We ran r²SCAN on Sn2Zn3Te2O3 in P1 and found that its calculated direct band gap is 1.166 eV.
When tetragonal Cu2Co2MoZr3 in P4mm (with the lattice vectors of Ti3MoCo2Cu2) is calculated with LDA, the DOS near E_F (about ±0.2 eV) is 0.606 states/eV per atom.
We ran PBEsol on K2TaNbO6 in Cm (+2% uniaxial strain along [001]) (remark: doubtful) and found that its hole conductivity effective mass (directional harmonic mean) is 1.541 m_e.
We ran PBEsol on cubic AuRh3 in Pm-3m (with the lattice vectors of Pt3Au) and found that its DOS near E_F (about ±0.2 eV) is 2.224 states/eV per atom and its avg. Fermi velocity v_F is 2.585 10⁵ m/s.
When CaFeIrGe2 in F222 (F222 order) is calculated with EV93, the DOS near E_F (about ±0.4 eV) is 0.651 states/eV per atom, the spin polarization P close to the Fermi level is -28.01 % and the max. atomic spin moment m_s is 2.283 μ_B.
We ran PBEsol on tetragonal Cu2Pd3W in P4/mmm (under biaxial strain of +2% in the (001) plane, other dimensions fixed) and found that its DOS near E_F (about ±0.2 eV) is 0.578 states/eV per atom, its ΔE vs. the undeformed cell is 14.80 meV/atom and its direction-averaged in-plane stress σ_ip (positive for tension) is 8.177 GPa.
When TaPt in Pm-3m is calculated with r²SCAN, the volume is 17 Å³/atom.
When orthorhombic NiNb in Pmma (ε_[001] = -1.2%, uniaxial) is calculated with TM, the volume is 14 Å³/atom.
When monoclinic ZnCd3Se4 in C2/m is calculated with PET-OMAD-S (machine-learned potential), the formation energy from the elements is -0.4 eV atom⁻¹.
When rhombohedral Ga4B3As7 in R3m ((0001)-plane biaxial strain: -2%) is calculated with evGW0@r²SCAN, the calculated direct band gap is 1.265 eV.
We ran PET-OMat-S (machine-learned potential) on PbGeSi3 in Imm2 and found that its formation energy from the elements is 0.2 eV atom⁻¹.
When tetragonal MoSi2 (molybdenum disilicide) in P4/mmm is calculated with PBEsol+SOC, the calculated E_gap is 0.0 eV.
We ran PBEsol on MgLi2SiTe4 in I-42m and found that its calculated E_gap is 1.5 eV.
When monoclinic SnGeBi4Te8 in Cm (ε_[010] = +3%, uniaxial) is calculated with vdW-DF-C09, the volume is 33 Å³/atom.
We ran LDA on S in P3221 (+4.5% biaxial strain in the (11-20) plane) (remark: doubtful) and found that its electron band mass is 0.59 m_e.
We ran PET-OMat-S (machine-learned potential) on tetragonal MnNaSb2 in P4/nmm (remark: without LO-TO splitting) and found that its ω_max(Γ) is 212 1/cm.